Simulation summary

formula & case & method & remark & smallest-magnitude principal value of the ¹⁷⁷Hf hyperfine tensor [MHz] & intermediate-magnitude principal value of the ¹⁷⁷Hf hyperfine tensor [MHz] & ¹⁷⁷Hf A-tensor eigenvalue of largest magnitude [MHz] \\
\hline
alpha-quartz SiO$_{2}$ & (Hf$_\text{Si}$ + O$_\text{i}$) complex, charge +2, spin 1, about C1 symmetry, nucleus: Hf with 6 O at 1.89 to 2.62 Å, part of the defect, 3.44 Å from the atom with the most spin & hybrid DFT (HSE06) & the isotropic part lacks core polarization & -0.64 & -0.74 & -0.76 \\
baddeleyite (ZrO$_{2}$) & (Hf$_\text{Zr}$ + Si$_\text{Zr}$) complex, charge -1, spin 1/2, about C1 symmetry, nucleus: Hf with 7 O at 2.04 to 2.26 Å, part of the defect, 3.45 Å from the atom with the most spin & hybrid DFT (HSE06) & the isotropic part lacks core polarization & 13.6 & 14.0 & 16.8 \\